Calculations on a Cd4ZnSeTe4(100) slab (space group No. 119) (film 9.0 angstroms in thickness) with DFT-PBEsol yield a surface energy of 0.28 J m⁻².